LDA run on ordered Sr0.8Ca0.2O (I4/m, #87) (remark: doubtful: it includes the strain energy of another functional's geometry) finished: E_form = -3.13 eV per atom
MACE-MPA-0 (machine-learned potential) run on C6Nb3TaTi2 (C2/m, #12) finished: E_form = -0.71 eV per atom
PBEsol run on F4H2K3Sc (C2/m, #12) finished: E_form = -2.31 eV per atom
r²SCAN run on Br2Cl2Cs2F2Si (Fmmm, #69) finished: E_form = -2.22 eV per atom
PET-MAD-S 1.6 (machine-learned potential) run on Ba3C3IrN3 (P63/m, #176) finished: E_form = -0.83 eV per atom
PET-OMAD-S (machine-learned potential) run on TaGeTe4 (Cmc21) (remark: doubtful: it includes the strain energy of another functional's geometry) finished: E_form = -0.20 eV per atom
r²SCAN run on Hf2N4VZr (R3m, #160) finished: E_form = -1.68 eV per atom
r²SCAN run on Al3RhRu2 (P4/mmm, #123) finished: E_form = -0.89 eV per atom
OFR2 run on Pd5Sn (C2/m, #12) (remark: doubtful: it includes the strain energy of another functional's geometry) finished: E_form = -0.34 eV per atom
PBEsol run on ordered Mg0.5Cd0.5S (Pna21, #33) finished: E_form = -1.02 eV per atom
PET-OMat-S+D3(BJ) (machine-learned potential) run on CaGeMg (P4/nmm, #129) finished: E_form = -0.59 eV per atom
PET-OMat-S (machine-learned potential) run on MnRhCoGe (F-43m) finished: E_form = -0.32 eV per atom
TM run on V2NiSi2 (C2/m) (remark: doubtful: it includes the strain energy of another functional's geometry) finished: E_form = -0.60 eV per atom
PET-OMat-S (machine-learned potential) run on CoPtNi3Cu2Al7 (Amm2) finished: E_form = -0.56 eV per atom
LDA run on AgMg5Zn2 (I4/mcm, #140) (remark: doubtful: it includes the strain energy of another functional's geometry) finished: E_form = -0.10 eV per atom
r2SCAN+D3(BJ) run on GeSi2Sr3Zn3 (R32, #155) (remark: doubtful: it includes the strain energy of another functional's geometry) finished: E_form = -0.54 eV per atom